DFT results

| formula | space group | theory | result |
|---|---|---|---|
| cesium hexaiodozirconate (Cs2ZrI6) | Fm-3m, no. 225 | r2SCAN+rVV10 | energy separation ΔE to the next valence band 0.00 eV |
| Ta2Ni3Zn | P63/mmc | DFT (r2SCAN) | average volume per atom 13.1 Å³ per atom |
| Y6Cu5Ga | Cmmm | DFT (r2SCAN) | Im ε_inter at ħω = 3 eV 8.6; Im ε_inter at ħω = 5 eV 7.8 |
| AgCu4Ho | F-43m, no. 216 | DFT (r2SCAN) | elastic tensor component C11 183 GPa; elastic tensor component C12 92.8 GPa; elastic tensor component C44 42.8 GPa |
| ordered Ba0.75Sr2.25AlO4F | P422, no. 89 | DFT (r2SCAN) | in-plane electron effective mass m*ab 0.82 m0; c-axis electron effective mass 0.59 m0 |
| SnPd6Hf | P4/mmm, no. 123 | DFT (r2SCAN) | optical reflectivity R at 450 nm 64 %; optical reflectivity R at 550 nm 59 %; optical reflectivity R at 633 nm 57 %; optical reflectivity R at 650 nm 57 % |
| DyNaO2 | I41/amd, no. 141 | DFT (r2SCAN) | energy separation ΔE to the next valence band 0.00 eV |
| Cm(SO4)Cl | P21/c, no. 14 | DFT (r2SCAN) | formation energy relative to the convex hull 0.0 meV per atom; atomisation energy per atom 5.08 eV atom⁻¹; density 6.07 g/cc; M_tot 0.00 μB per formula unit; SOC-corrected formation energy -2.296 eV atom⁻¹ |